Q: What does r²SCAN give for a neutral Te-on-I antisite in a sheet of CoTeI (36-atom cell)?
A: The E_vac − EF is 5.41 eV.

Task: estimate the MACE-MPA-0+D3(BJ) (machine-learned potential) result for ordered TiPtS₃Te₀.₅Se₀.₅ (No. 1).
Answer: K0 47 GPa

Q: What does HSE06 give for Ag_Pd (15-fold site) in V-Pd compound V₃Pd₄ (No. 65) (site fraction 1/16)?
A: The DOS near EF (about ±0.4 eV) is 0.687 states/eV per atom.

Task: estimate the PBEsol+SOC result for a (10-10)-oriented surface of iron arsenide (Fe₃As) (No. 194) (t_film = 8.7 Å).
Answer: E_vac − EF 4.60 eV